DFT results

[r2SCAN+rVV10] InCr₃O₄Cl₄ (Pmm2), freestanding sheet, 1L: largest spin moment on one atom = 2.493 μB
[PBEsol] Sr₂CrO₄Cl (Pbcm): largest spin moment on one atom = 0.700 μB
[MS2] ZnCoBr₄, freestanding sheet: largest spin moment on one atom = 2.509 μB
[PBEsol] Ni₂₀B₆Sn₃ (Fm3̄m) (remark: doubtful: the moment doesn't fit the electron count, so bands are partly filled on this k-mesh): largest spin moment on one atom = 0.048 μB
[r2SCAN] post-perovskite CaIrO₃ (remark: doubtful): largest spin moment on one atom = 0.430 μB
[r2SCAN+rVV10] VOBr (Pmmn), freestanding sheet, 2-layer-thick film: largest spin moment on one atom = 1.516 μB
[PBE] CeCu₂SiGe (I4mm): largest spin moment on one atom = 0.435 μB
[PBE] β-BaFe2S4 (I4/m): largest spin moment on one atom = 2.559 μB
[r2SCAN] Ga2AlP2Sb (Imm2), Pb substituting for Ga (next to 2 P and 2 Sb), under -2.25% of biaxial strain in the (001) plane ({001} on the underlying tetragonal axes), 1 in 10: largest spin moment on one atom = 0.079 μB
[PBE+D3(BJ)] stranskiite (CuZn₂As₂O₈), (001) surface, 18.8-Å-thick slab: largest spin moment on one atom = 0.704 μB
[PBE] TiRuO₄ (Cmmm) (remark: doubtful): largest spin moment on one atom = 0.768 μB
[PBE] KCrO2 (C2/m): largest spin moment on one atom = 2.389 μB